S7 Se1 Sn2 Ta2 (No. 156), +0.75% uniaxial strain along [11-20]
functional: r2SCAN+D3(BJ)
atomic volume: 22 Å3/atom

Ba2PbS3 (P-3m1)
functional: r2SCAN meta-GGA
remark: doubtful: two programs disagree under PBEsol
harmonic mean of the directional hole effective masses: 0.558 m₀